Computed values

[a mean-field microkinetic model on RPBE//rev-vdW-DF2 (worse than guessing on published processes)] thermal ALD of WSi2 on Si-terminated tetragonal WSi2(112) from W((CH3)3CN)2(N(CH3)2)2, then SiH2I2, doses: 10 Pa for 2 s then 100 Pa for 10 s, with 5 s purges (remark: this model missed its lab check; growth from the precursor alone may be false; the model has no sink for the precursor's carbon, so any that stays limits growth; saturation is unsure, as dense layers rebuild the surface; no growth of WSi2; that may be false, as this functional puts deposition too far uphill): net number of Si atoms deposited per unit area per cycle at 400 °C = 0.00 atoms/nm², net number of W atoms deposited per unit area per cycle at 400 °C = 0.00 atoms/nm²
[a mean-field microkinetic model on optB88-vdW//rev-vdW-DF2 (worse than guessing on published processes)] TiSi₂ thermal ALD (TiF₄ → SiH₄ → H₂) on Si-terminated C54-TiSi₂(111), doses: 10 Pa for 2 s then 100 Pa for 10 s then 100 Pa for 10 s, with 5 s purges (remark: this model missed its lab check; some by-products' volatility is assumed; saturation is unsure, as dense layers rebuild the surface; self-limited growth; the amount may depend on the film's assumed reach): net number of Si atoms deposited per unit area per cycle at 400 °C = 15 atoms/nm², net number of Ti atoms deposited per unit area per cycle at 400 °C = 7.6 atoms/nm²